Simulation summary

Q: What does PET-OMAD-S (machine-learned potential) give for Al$_3$CuTiPt in Pmm2 (remark: without LO-TO splitting)?
A: The top zone-centre optical mode is 319 1/cm.

Task: estimate the DFT (PBEsol) result for AlCo$_3$Ti$_2$ in P4/mmm.
Answer: bulk modulus 181 GPa

Q: What does SG4 give for Ga$_2$InP$_3$ in P3m1 ((0001) in-plane biaxial strain of +1.6%)?
A: The E$_{strain}$ is 5.348 meV/atom and the average in-plane normal stress (+ tensile, − compressive) is 2.508 GPa.

Q: What does DFT (PBEsol) give for RuAlO4 in P21/c?
A: The formation energy is -1.83 eV atom⁻¹.

Task: estimate the DD-RSH-CAM result for NaAlS2 in C2/c.
Answer: theoretical electronic band gap 5.57 eV

Task: estimate the DFT (PBEsol) result for Na2InGaSe4 in I-4.
Answer: atomic volume 28.0 Å³/atom

Q: What does hybrid DFT (HSE06) give for MgGeN$_2$ (magnesium germanium nitride) in P6$_3$/mmc (remark: without LO-TO splitting)?
A: The top zone-centre optical mode is 1055 1/cm.

Task: estimate the hybrid DFT (HSE06) result for Ti3Au in I4/mmm.
Answer: theoretical electronic band gap 0.00 eV
In the lab, Ti3Au (A15, Pm-3n) shows a band gap of 0 eV (a metal, no gap).

Q: What does hybrid DFT (HSE06) give for InCr$_2$B$_2$ in Cmmm (uniaxially strained by +4.5% along [010])?
A: The theoretical electronic band gap is 0.00 eV.

Task: estimate the DFT (r2SCAN) result for AlSiP in P3m1 (uniaxially strained by -3% along [0001]).
Answer: atomic volume 20.1 Å³/atom

Task: estimate the DFT (PBEsol) result for Si$_7$C in Amm2 ([100], [001] shear strain component = +3.38%) (remark: without LO-TO splitting).
Answer: top zone-centre optical mode 628 1/cm

Task: estimate the hybrid DFT (HSE06) result for Ga$_2$In$_3$As$_5$ in R3m.
Answer: theoretical direct gap E$_g$,dir 0.358 eV

Q: What does PET-OMAD-S (machine-learned potential) give for CaMg3Se4 in Pm-3m?
A: The atomic volume is 21.7 Å³/atom.

Q: What does DFT (r2SCAN) give for In$_2$CuAgSe$_4$ in I$\bar{4}$ (under 4 GPa)?
A: The atomic volume is 24.7 Å³/atom.

Q: What does DFT (PBEsol) give for VBi$_2$CuO$_6$ in C2/m (in the unit cell of CuBi$_2$MnO$_6$)?
A: The net magnetic moment μ is 0.00 μB per atom.

Q: What does PET-OMat-S (machine-learned potential) give for Pb$_2$PtCaO$_6$ in Cmmm (under 2.5 GPa)?
A: The lowest q = 0 optical phonon frequency ν$_{opt}$ (minus sign if imaginary) is 68.98 1/cm.